| crystal | space group | case | method | Sn isomer shift δ (vs. CaSnO₃ or SnO₂) [mm/s] | nuclear quadrupole splitting of Sn [mm/s] | principal component of the electric field gradient at the tin site [×10²¹ V/m²] | electric field gradient asymmetry η at the tin nucleus |
|---|---|---|---|---|---|---|---|
| SnPd₄Mg | C2/m, #12 | 119Sn Mössbauer resonance | r2SCAN meta-GGA | 1.53 | 0.15 | -1.54 | 0.97 |
| Pd4Sn | Fdd2 | 119Sn Mössbauer spectrum | r2SCAN meta-GGA | 1.52 | -0.44 | 5.23 | 0.24 |